Simulation summary

Ti4IrNi3Si4 (Pm), neutral Ir-on-Ni antisite (site 3 of 3), 24-atom cell; DFT-r2SCAN; density of states within about 0.4 eV of the Fermi level: 0.578 states/eV per atom
PtIn2 (Fm-3m); LDA (VWN); density of states within about 0.4 eV of the Fermi level: 0.428 states/eV per atom